{"compound": "RuAl", "space_group": "Pm-3m", "system": "randomly placed Ti atoms on Al sites, 11.8 per 100 lattice sites, or 24% of the Al sites", "method": "GGA-PBEsol", "density [g cm⁻³]": 8.22, "(V − V_perfect)/V_perfect at equal number of lattice sites (uncertainty ≥ 0.5 pp) [%]": 1.8}
{"compound": "Mo impurity at the Σ9 (114)[1-10] symmetric tilt grain boundary in face-centered cubic Rh", "system": "one solute atom per 1.23 nm²", "method": "GGA-PBEsol", "remark": "only its sign in r2SCAN was checked against measurements; the fracture surfaces are metastable", "ΔW_sep per solute atom (Rice-Wang), solute at the most stable site of either fracture surface, negative for embrittlement [eV]": -0.26}
{"compound": "diamond cubic Si", "system": "pair made of interstitial iron and boron on a lattice site, net spin 4 μB at charge +1 and 3 μB at charge 0", "method": "HSE06 hybrid DFT", "ΔQ (+1/0) [amu^½ Å]": 1.15, "largest shift in atomic position between the relaxed +1 and 0 charge states [Å]": 0.09}
{"compound": "gas-phase silylation Ni(dmap)2 + SiH2Cl2 → Ni(SiHCl2)(dmap) + Hdmap", "system": "Hdmap: 1-dimethylamino-2-propanol, dmap: 1-dimethylamino-2-propoxide", "method": "transition-state theory with Eckart tunneling on r2SCAN-D4//ωB97X-D3(BJ) (ωB97X-V for some structures)", "remark": "not checked against measurements; needs a change of spin, so may be far slower; another path, which needs no crossing of spins, may set the rate", "base-10 logarithm of the bimolecular rate constant in cm³ molecule⁻¹ s⁻¹ for the triplet path at 100 °C in the high-pressure limit": -25.2, "base-10 logarithm of the bimolecular rate constant in cm³ molecule⁻¹ s⁻¹ for the triplet path at 200 °C in the high-pressure limit": -23.0, "base-10 logarithm of the bimolecular rate constant in cm³ molecule⁻¹ s⁻¹ for the triplet path at 300 °C in the high-pressure limit": -21.5, "base-10 logarithm of the bimolecular rate constant in cm³ molecule⁻¹ s⁻¹ for the triplet path at 400 °C in the high-pressure limit": -20.5}
{"compound": "a-Si:H with 10 at.% H (H12Si108 model)", "system": "reaction Si-Si + H2S → Si-SH + H-Si of one molecule with one Si-Si bond, at one 2.45 Å bond picked for a low product, with the attacked Si bonded to 1 H and 3 Si, and the leaving Si to 4 Si at angles of 109°, 119° and 122° to the bond, at the transition state", "method": "r2SCAN+rVV10", "remark": "a learned potential made the glass; other bonds change too", "imaginary-mode wavenumber with the rest of the host held rigid [cm-1]": 1088, "Si–Si distance between the attacked center and the leaving atom [Å]": 2.63, "Si···S separation of the attacked centre and the guest molecule's S [Å]": 2.50, "separation of the migrating hydrogen from the molecule-derived sulfur [Å]": 1.70, "distance between the leaving Si and the transferred H [Å]": 2.04}
{"compound": "m-HfO2", "system": "pair made of scandium substituting for hafnium and lutetium substituting for hafnium, charge -1, spin 1/2, about C1 symmetry, nucleus: Hf with 7 O at 2.04 to 2.23 Å, 2.2 Å from the atom with the most spin", "method": "DD-PBE0 on HSE06 geometries", "remark": "this charge is never the stable one; the isotropic part lacks core polarization", "¹⁷⁷Hf isotropic hyperfine parameter a_iso [MHz]": -16.2, "dipolar ¹⁷⁷Hf hyperfine coupling constant T (A∥ = a_iso + 2T) [MHz]": -0.68}
{"compound": "NiCl2···CH3OH precursor complex on the gas-phase oxidative-addition pathway to NiH(CH3O)Cl2", "system": "triplet", "method": "ωB97M-V//ωB97X-D3(BJ)", "remark": "not checked against measurements", "H_rel (298 K, separated reactants as zero) [kJ mol⁻¹]": -94.8}
{"compound": "Dy2O3", "space_group": "Ia-3", "system": "Rh on Dy's site, on the 8a site with 6 O neighbours at a mean 2.28 Å", "method": "r2SCAN with HSE06 band edges", "remark": "the carriers may be the host's own; a charge may not be stable; a further charge may be stable", "highest stable defect charge state [e]": 3}